Simulation summary

3R-ZrCl2 (R3m) / r²SCAN+D4 / net magnetization: 0.00 μB per atom
BOF (P63) / DFT-r2SCAN / net magnetization: 0.00 μB per atom
Rh₃Ga (I4/mmm) / DFT-PBE / net magnetization: 0.00 μB per atom
FeIBr (Cm) / r²SCAN+U / net magnetization: 0.00 μB per atom
Gd4Ir3 (I-43d) / DFT-PBE / net magnetization: 0.00 μB per atom
Sm₂(CN₂)₃ (C2/m) / DFT-r2SCAN (remark: 4f moments left out) / net magnetization: 0.00 μB per atom
La2MnPdO6 (R-3) / r²SCAN+U / net magnetization: 0.00 μB per atom
Co4OCl6 (F-43m) / r²SCAN+U / net magnetization: 0.00 μB per atom
Ca3CoO5 (P4/ncc) / r²SCAN+U / net magnetization: 0.00 μB per atom
Au₃AsSe₃ (R3c) / r²SCAN+D4 / net magnetization: 0.00 μB per atom
TlSe-type thallium indium ditelluride / DFT-r2SCAN / net magnetization: 0.00 μB per atom
Fr₂TlBr₅ (P4/mmm) / DFT-r2SCAN / net magnetization: 0.00 μB per atom
SrAu2O4 (I41/a) / DFT-r2SCAN / net magnetization: 0.00 μB per atom
K₂TiS₃ (Cmcm) / HSEsol / net magnetization: 0.00 μB per atom
GdRuAl₄Ge₂ (R3̄m) / DFT-r2SCAN (remark: the magnetic order is undecided) / net magnetization: 0.00 μB per atom
Fe4Rh (R-3m) / DFT-r2SCAN / net magnetization: 2.45 μB per atom [lab value: Fe0.8Rh0.2 (alloy): saturation moment per atom 2.42 μB]
MoMnOsGa (I-4m2) / DFT-r2SCAN / net magnetization: 0.00 μB per atom
TiNb4 (I4/m) / DFT-PBEsol / net magnetization: 0.00 μB per atom
Mn₅CH₃ (Cmcm) / DFT-PBEsol / net magnetization: 0.00 μB per atom
Th₄Si₃Cl₂ (P3̄m1) / r²SCAN+rVV10 / net magnetization: 0.00 μB per atom
Mg₃PdP₂ (I4̄2d) / DFT-r2SCAN / net magnetization: 0.00 μB per atom
ScIr3B (Pm-3m) / DFT-PBE / net magnetization: 0.00 μB per atom
EuTa4C3N2 (R-3m) / DFT-r2SCAN / net magnetization: 0.00 μB per atom
double perovskite Sr₂YBiO₆ / DFT-PBE / net magnetization: 0.00 μB per atom
Pb₃SF₄ (R3̄m) / DFT-PBE / net magnetization: 0.00 μB per atom
SrMoF₆ (Fm3̄m) / DFT-r2SCAN / net magnetization: 0.00 μB per atom
Sn₅S₂I₆ (C2/m) / HSEsol / net magnetization: 0.00 μB per atom
LiBe₃AlO₅ (R3m) / DFT-r2SCAN / net magnetization: 0.00 μB per atom
cherepanovite (rhodium monoarsenide) / r²SCAN+rVV10 / net magnetization: 0.00 μB per atom
1T-palladium diselenide (P3̄m1) / DFT-r2SCAN / net magnetization: 0.00 μB per atom
CaMgSi₂As₄ (I4̄) / DFT-r2SCAN / net magnetization: 0.00 μB per atom
CsCl (Cmmm) / DFT-PBE / net magnetization: 0.00 μB per atom